{"formula": "orthorhombic Al10Ag2Sr", "sg": "Fmmm, no. 69", "xc": "DFT-r2SCAN", "remark": "metallic, and in good metals electrons carry most of the heat", "ratio of bulk to shear moduli (K/G)": 2.25, "longitudinal acoustic velocity [km/s]": 5.50, "shear wave velocity [km/s]": 2.91, "mean sound velocity v_m [km/s]": 3.25, "Debye characteristic temperature [K]": 368, "minimum lattice thermal conductivity [W m-1 K-1]": 0.91}
{"formula": "orthorhombic ZnSeO4 (zinc selenate)", "sg": "Pnma, no. 62", "xc": "DFT-r2SCAN", "formation enthalpy [eV/atom]": -1.03, "measured": "ZnSeO4 (phase not stated): formation enthalpy -664.73 kJ/mol (298.15 K, solution calorimetry)"}
{"formula": "orthorhombic Rh3RuLa8", "sg": "C222, no. 21", "case": "ruthenium-99 Mössbauer spectra", "xc": "DFT-r2SCAN", "Ru isomer shift δ (vs. Ru metal) [mm/s]": 0.40, "signed quadrupole coupling constant (QCC) of Ru [mm/s]": 0.11, "principal component of the electric field gradient at the ruthenium site [×10²¹ V/m²]": 1.37, "asymmetry parameter of the electric field gradient at Ru": 0.00}
{"formula": "monoclinic Al5Zn2Hf", "sg": "C2/m, no. 12", "xc": "DFT-r2SCAN", "volume [Å3/atom]": 16.5}
{"formula": "orthorhombic Rh2MoV", "sg": "Cmmm, no. 65", "xc": "DFT-r2SCAN", "stiffness coefficient c11 [GPa]": 512, "stiffness coefficient c12 [GPa]": 189, "stiffness coefficient c13 [GPa]": 104, "stiffness coefficient c22 [GPa]": 451, "stiffness coefficient c23 [GPa]": 187, "stiffness coefficient c33 [GPa]": 520}
{"formula": "tetragonal Ru3Ta2Ti", "sg": "P4/mmm, no. 123", "xc": "DFT-r2SCAN", "⟨ε_2^inter⟩ (800–2500 nm)": 28}
{"formula": "orthorhombic Ag3SiSe4", "sg": "Pmn2_1, no. 31", "xc": "r2SCAN+rVV10", "formation enthalpy [eV/atom]": -0.24}
{"formula": "HgC4N2H4Cl2", "sg": "Imma", "xc": "r2SCAN+rVV10", "b-axis hole effective mass [m₀]": 0.97, "a-axis hole effective mass [m₀]": 2.1, "m_h* along c [m₀]": 10}
{"formula": "RuAuAl2", "sg": "Cmmm", "xc": "DFT-r2SCAN", "per-atom electron population of the occupied Ru(4d) states": 7.7, "mean energy of the filled ruthenium 4d states measured from the Fermi level [eV]": -2.62, "per-atom electron population of the occupied Au(5d) states": 9.5, "mean energy of the filled gold 5d states measured from the Fermi level [eV]": -6.56, "per-atom electron population of the occupied Al(3p) states": 2.2, "mean energy of the filled aluminum 3p states measured from the Fermi level [eV]": -4.93}
{"formula": "triclinic C4H6Cl4N2Te", "sg": "P-1, no. 2", "xc": "r2SCAN+rVV10 shifted to the HSE06 gap", "n (λ = 589 nm, E at 35° to c)": 1.85, "n (λ = 589 nm, E at 43° to a)": 1.86, "principal refractive index at 589 nm (41° from b)": 1.97}
{"formula": "MnV5I12", "sg": "C2/m", "xc": "r2SCAN+U+rVV10", "absolute difference between majority- and minority-spin VBM energies [eV]": 0.74, "opposite-spin CBM relative to the overall CBM [eV]": 0.07}
{"formula": "tetragonal Zn5Au4Ta", "sg": "P4/mmm, no. 123", "xc": "DFT-r2SCAN", "principal component of the electric field gradient at the tantalum site [×10²¹ V/m²]": 18.6, "asymmetry parameter of the electric field gradient at Ta": 0.00, "absolute value of eQV_zz/h at the tantalum nucleus [MHz]": 1426, "highest pure quadrupole resonance frequency of tantalum [MHz]": 306}
{"formula": "orthorhombic ScAuBaTe2Se", "sg": "Cmcm, no. 63", "xc": "r2SCAN+rVV10", "crystallographic density D_x [g/cm3]": 7.03}
{"formula": "LaAg3Cl6", "sg": "R-3", "xc": "r2SCAN+rVV10", "absolute value of eQV_zz/h at the chlorine nucleus [MHz]": 5.14, "highest pure quadrupole resonance frequency of chlorine [MHz]": 2.74}
{"formula": "Mg8Pd2Au", "sg": "C2/m", "xc": "DFT-r2SCAN", "shear modulus G [GPa]": 22.9, "E-modulus [GPa]": 60.5, "Poisson ratio": 0.32, "crystallographic density D_x [g/cm3]": 4.80, "K [GPa]": 51.9, "universal anisotropy": 1.3}
{"formula": "orthorhombic ZnRh6Zr5", "sg": "Immm, no. 71", "xc": "DFT-r2SCAN", "principal component of the electric field gradient at the zinc site [×10²¹ V/m²]": 0.83, "asymmetry parameter of the electric field gradient at Zn": 0.38, "absolute value of eQV_zz/h at the zinc nucleus [MHz]": 2.45, "highest pure quadrupole resonance frequency of zinc [MHz]": 0.715}
{"formula": "Mg2ZrPt3", "sg": "P4/mmm", "xc": "DFT-r2SCAN", "volume [Å3/atom]": 16.4}
{"formula": "tetragonal PdMgLaSi2", "sg": "I-4m2, no. 119", "xc": "DFT-r2SCAN", "volume [Å3/atom]": 19.3}
{"formula": "cubic Ti4GaSe4S4", "sg": "F-43m, no. 216", "xc": "DFT-r2SCAN", "formation enthalpy [eV/atom]": -1.36}
{"formula": "AgPuO(PO4)", "sg": "C2/c", "xc": "r2SCAN+U", "saturation magnetization [T]": 0.39}
{"formula": "LaZnInTe3", "sg": "P21/m", "xc": "r2SCAN+rVV10", "hull distance [meV per atom]": 132, "E_coh per atom [eV/atom]": 3.61, "crystallographic density D_x [g/cm3]": 5.61, "ΔH_f (incl. SOC) [eV/atom]": -0.924}
{"formula": "cubic Pd2Mg3Sc", "sg": "Fd-3m, no. 227", "xc": "DFT-r2SCAN", "ħω_p [eV]": 3.51, "Fermi-surface rms average of v_F [×10⁵ m/s]": 3.71, "ρ·λ [×10⁻¹⁶ Ω m²]": 17.4}
{"formula": "tetragonal Ir5Hf3B2", "sg": "P4/mbm, no. 127", "xc": "DFT-r2SCAN", "imaginary dielectric function ε_2 (interband only) at 3 eV": 22, "imaginary dielectric function ε_2 (interband only) at 5 eV": 12}
{"formula": "LuHCl", "sg": "R-3m", "xc": "r2SCAN+rVV10", "unscreened free-carrier plasma energy ħω_p [eV]": 1.64, "minimum unscreened ħω_p over polarizations [eV]": 0.42, "lowest-energy plasmon [eV]": 3.99, "interband absorption onset energy [eV]": 0.43, "spectral width of the transmission window above the plasmon [eV]": 1.77, "solar absorptance of an opaque sample [%]": 72}